Task: estimate the r2SCAN meta-GGA result for the S_O defect (6-fold site) in Fr3MnO4 [Imm2, orthorhombic] (1 in 16).
Answer: mean nearest-neighbor distance d_NN of the dopant site 2.171 Å and relative change in mean atomic volume 4.708 %

Task: estimate the r2SCAN meta-GGA result for the Rh_Cu defect in hexagonal β-CuCNS (25% Rh) (remark: doubtful).
Answer: mean nearest-neighbor distance d_NN of the dopant site 2.134 Å

Task: estimate the r2SCAN meta-GGA result for the Al_B defect in CsB3H3 [Fm-3m, cubic] (1 in 24).
Answer: mean nearest-neighbor distance d_NN of the dopant site 1.584 Å and relative change in mean atomic volume 2.440 %

Task: estimate the HSE06 hybrid DFT result for the Cl_N defect in SiC2N4 [Pn-3m, cubic] (1 in 16).
Answer: mean nearest-neighbor distance d_NN of the dopant site 2.014 Å

Task: estimate the r2SCAN meta-GGA result for the B_O defect in magnesium peroxide (MgO2) [Pa-3, cubic] (12.5% B).
Answer: mean nearest-neighbor distance d_NN of the dopant site 1.313 Å and relative change in mean atomic volume 12.26 %

Task: estimate the r2SCAN+rVV10 result for the Ru_Te defect in InSiTe3 [P-31m, trigonal] (5.56% Ru).
Answer: mean nearest-neighbor distance d_NN of the dopant site 2.282 Å and relative change in mean atomic volume -5.576 %

Q: What does DFT (PBEsol) give for the Ca_K defect in K2RuF2Cl4 [C2/m, monoclinic] (1 in 8)?
A: The mean nearest-neighbor distance d_NN of the dopant site is 2.274 Å and the relative change in mean atomic volume is 7.256 %.

Task: estimate the r2SCAN meta-GGA result for the As_O defect (2-fold site) in palmierite-type strontium orthovanadate (1 in 16) (remark: doubtful: the cell's symmetry or starting geometry may have kept it from a lower structure).
Answer: mean nearest-neighbor distance d_NN of the dopant site 2.282 Å

Q: What does DFT (PBEsol) give for I substituting for S (site 3 of 4) in In4SiS4 [Cc] (1 in 16)?
A: The mean nearest-neighbor distance d_NN of the dopant site is 2.574 Å and the relative change in mean atomic volume is 2.349 %.

Q: What does r2SCAN meta-GGA give for the O_F defect (site 1 of 3) in K3ZnF6 [P-1, triclinic] (1 in 18)?
A: The mean nearest-neighbor distance d_NN of the dopant site is 1.444 Å and the relative change in mean atomic volume is -0.100 %.

Q: What does r2SCAN meta-GGA give for Ti substituting for Bi in a sheet of SrBiSe2F (1 in 4)?
A: The mean nearest-neighbor distance d_NN of the dopant site is 2.338 Å.

Task: estimate the HSE06 hybrid DFT result for P substituting for O (site 2 of 3) in CsLi2H3O3 [P21/m] (8.33% P).
Answer: mean nearest-neighbor distance d_NN of the dopant site 1.421 Å and relative change in mean atomic volume 17.25 %

Task: estimate the DFT (PBEsol) result for the As_O defect (site 4 of 4) in BaH2I2O7 [C2/c, monoclinic] (1 in 14).
Answer: mean nearest-neighbor distance d_NN of the dopant site 1.921 Å and relative change in mean atomic volume 13.87 %

Task: estimate the DFT (PBEsol) result for the F_O defect (next to 1 As) in CsCdAs3O6 [R3, rhombohedral] (16.7% F) (remark: doubtful).
Answer: mean nearest-neighbor distance d_NN of the dopant site 1.985 Å and relative change in mean atomic volume 9.557 %

Task: estimate the r2SCAN meta-GGA result for the S_O defect in Cs2KIrO6 [Fm-3m, cubic] (1 in 24).
Answer: mean nearest-neighbor distance d_NN of the dopant site 2.472 Å and relative change in mean atomic volume 4.609 %

Q: What does r2SCAN meta-GGA give for the Cl_F defect in elpasolite Rb2NaTiF6 (1 in 24)?
A: The mean nearest-neighbor distance d_NN of the dopant site is 2.376 Å and the relative change in mean atomic volume is 4.205 %.

Q: What does r2SCAN meta-GGA give for the As_O defect in Ba2SrSeO6 [Fm-3m, cubic] (1 in 24)?
A: The mean nearest-neighbor distance d_NN of the dopant site is 2.242 Å and the relative change in mean atomic volume is 5.553 %.

Task: estimate the HSE06 hybrid DFT result for the Cl_O defect (site 2 of 3) in K6Fe2O5 [Cm, monoclinic] (1 in 10).
Answer: mean nearest-neighbor distance d_NN of the dopant site 2.936 Å and relative change in mean atomic volume 6.217 %

Q: What does rVV10 give for the Cl_O defect in AgNCO [Cmcm, orthorhombic] (25% Cl)?
A: The mean nearest-neighbor distance d_NN of the dopant site is 2.680 Å and the relative change in mean atomic volume is 17.42 %.

Task: estimate the DFT (PBEsol) result for the F_C defect in copper(I) tetracyanoborate (CuBC4N4) [P-43m, cubic] (1 in 16).
Answer: mean nearest-neighbor distance d_NN of the dopant site 1.353 Å and relative change in mean atomic volume 3.329 %

Task: estimate the DFT (PBEsol) result for the As_C defect in silver tetracyanoborate (AgBC4N4) [P-43m, cubic] (1 in 16).
Answer: mean nearest-neighbor distance d_NN of the dopant site 1.611 Å and relative change in mean atomic volume 3.893 %

Q: What does r2SCAN meta-GGA give for the H_O defect (site 3 of 4) in Ag2CuAsO4 [P1, triclinic] (1 in 16)?
A: The mean nearest-neighbor distance d_NN of the dopant site is 1.571 Å and the relative change in mean atomic volume is 1.981 %.

Task: estimate the DFT (PBEsol) result for the As_O defect (site 3 of 4) in Bi2GeO5 [Cm, monoclinic] (1 in 20).
Answer: mean nearest-neighbor distance d_NN of the dopant site 2.349 Å and relative change in mean atomic volume 10.15 %

Q: What does r2SCAN meta-GGA give for the Cl_S defect in AgHS [Ama2, orthorhombic] (1 in 8)?
A: The mean nearest-neighbor distance d_NN of the dopant site is 1.412 Å and the relative change in mean atomic volume is 10.24 %.